Computed values

- Ti4BaS8 (R-3m, No. 166): r²SCAN electrons per atom (filled shells, Ba 5p) 6.0, band centre from the Fermi level (filled shells, Ba 5p) -13.91 eV, electrons per atom (filled shells, Ti 3d) 2.7, band centre from the Fermi level (filled shells, Ti 3d) -3.57 eV, electrons per atom (filled shells, S 3p) 4.7, band centre from the Fermi level (filled shells, S 3p) -3.74 eV
- Ru6LaCaB4 (Pmmm, No. 47): r²SCAN electrons per atom (filled shells, La 5d) 2.1, band centre from the Fermi level (filled shells, La 5d) -2.62 eV, electrons per atom (filled shells, La 4f) 0.3, band centre from the Fermi level (filled shells, La 4f) -1.43 eV, electrons per atom (filled shells, Ru 4d) 7.3, band centre from the Fermi level (filled shells, Ru 4d) -2.42 eV
- ZnCd4S5 (R3m, No. 160): r²SCAN electrons per atom (filled shells, Cd 4d) 10, band centre from the valence band top (filled shells, Cd 4d) -7.61 eV, electrons per atom (filled shells, Zn 3d) 10, band centre from the valence band top (filled shells, Zn 3d) -6.07 eV, electrons per atom (filled shells, S 3p) 5.2, band centre from the valence band top (filled shells, S 3p) -2.11 eV
- HgBiSbS4 (C2/m, No. 12): r²SCAN+rVV10 electrons per atom (filled shells, Bi 6s) 2.0, band centre from the valence band top (filled shells, Bi 6s) -9.93 eV, electrons per atom (filled shells, Bi 6p) 2.2, electrons per atom (filled shells, Hg 5d) 9.9, band centre from the valence band top (filled shells, Hg 5d) -6.63 eV, electrons per atom (filled shells, Sb 5s) 1.9
- Na2AcIrO6 (P21/c): r²SCAN electrons per atom (filled shells, Ac 6d) 1.1, band centre from the valence band top (filled shells, Ac 6d) -3.06 eV, electrons per atom (filled shells, Ac 5f) 0.5, band centre from the valence band top (filled shells, Ac 5f) -2.43 eV, electrons per atom (filled shells, Ir 5d) 5.8, band centre from the valence band top (filled shells, Ir 5d) -5.61 eV
- SnPd5Si (P4/mmm, No. 123): r²SCAN electrons per atom (filled shells, Si 3p) 2.8, band centre from the Fermi level (filled shells, Si 3p) -4.22 eV
- AgLi2BrCl2 (Cmc2_1, No. 36): r²SCAN electrons per atom (filled shells, Ag 4d) 9.9, band centre from the valence band top (filled shells, Ag 4d) -1.58 eV, electrons per atom (filled shells, Br 4p) 5.7, band centre from the valence band top (filled shells, Br 4p) -1.90 eV, electrons per atom (filled shells, Cl 3p) 5.7, band centre from the valence band top (filled shells, Cl 3p) -2.59 eV
- Al3ZnSr2 (Cm, No. 8): r²SCAN electrons per atom (filled shells, Zn 3d) 10, band centre from the Fermi level (filled shells, Zn 3d) -7.13 eV, electrons per atom (filled shells, Al 3p) 2.8, band centre from the Fermi level (filled shells, Al 3p) -1.99 eV